DFT results

Q: What does TASK give for oxygen vacancy (V_O) close to the interface between amorphous HfO2 and amorphous Al2O3 (0.5 Å into the amorphous HfO2 from interface 2, at a site bonded to 1 Al + 3 Hf) (remark: one site in one model; a metastable level in HSE06; not converged with the cell's size; the same calculation in HSE06 missed its lab check)?
A: The thermodynamic charge-state transition energy (-1/-2) measured from the valence band top of amorphous HfO2 is 3.35 eV.